First-principles data

PBEsol run on orthorhombic ordered In0.5Ga0.5N (space group Pmc2_1), +1.5% uniaxial strain along [010], other dimensions held finished: mean distance to the nearest neighbour = 2.009 Å, shortest distance from N to its first shell of neighbours = 1.951 Å, longest distance from N to its first shell of neighbours = 2.178 Å
PBEsol run on BiSbTe3, sheet, -1% biaxial strain in its plane finished: mean distance to the nearest neighbour = 3.030 Å, height between the outermost atoms = 7.509 Å, shortest distance from Bi to its first shell of neighbours = 3.027 Å, longest distance from Bi to its first shell of neighbours = 3.218 Å
PBEsol run on trigonal Cd2MgS3 (space group P3m1), +3.6% biaxial strain in the (0001) plane, other dimensions held finished: mean distance to the nearest neighbour = 2.536 Å, shortest distance from Cd to its first shell of neighbours = 2.565 Å, longest distance from Cd to its first shell of neighbours = 2.581 Å
PBEsol run on tetragonal BaZrO3 (space group P4mm), on the lattice of PbZrO3 finished: mean distance to the nearest neighbour = 2.237 Å, mean distance from the Ba site to its 4 nearest neighbours = 2.903 Å
PBEsol run on ordered WS1.5Se0.5, sheet finished: mean distance to the nearest neighbour = 2.418 Å, height between the outermost atoms = 3.290 Å, lattice constant a = 3.177 Å, lattice constant b = 5.497 Å, mean distance from the W site to its 10 nearest neighbours = 2.724 Å
PBE run on tetragonal PbTiO3 (space group P4mm), +1.6% uniaxial strain along [001], other dimensions held finished: mean distance to the nearest neighbour = 1.993 Å, shortest distance from Ti to its first shell of neighbours = 1.744 Å, longest distance from Ti to its first shell of neighbours = 1.744 Å
PBEsol run on orthorhombic SrInGe (space group Pnma), +3% uniaxial strain along [100], other dimensions held finished: mean distance to the nearest neighbour = 2.970 Å, shortest distance from Sr to its first shell of neighbours = 3.275 Å, longest distance from Sr to its first shell of neighbours = 3.778 Å
PBEsol run on tetragonal ScYN2 (space group I4_1/amd), on the lattice of ScInN2 finished: mean distance to the nearest neighbour = 2.217 Å, mean distance from the Y site to its 6 nearest neighbours = 2.311 Å